DFT results

When Cl on the O site paired with Ga on the Al site (Cl_O–Ga_Al) in α-Al2O3 (R-3c, no. 167) (charge +2, spin 1/2, about C1 symmetry, nucleus: Al with 5 O at 1.77 to 2.04 Å and 1 Cl at 2.27 Å, 2.01 Å from the atom with the most spin) is calculated with HSE, the ²⁷Al C_Q is 7.29 MHz, the EFG asymmetry parameter η is 0.89, the ∫(ρ↑ − ρ↓) dV over the atom's Voronoi cell is -0.005 electrons, the s-orbital spin population in the atom's PAW sphere is -0.001 electrons, the spin-up minus spin-down p occupation in the atom's PAW sphere is -0.002 electrons and the d-projected spin magnetization within the atom's PAW sphere is -0.001 electrons.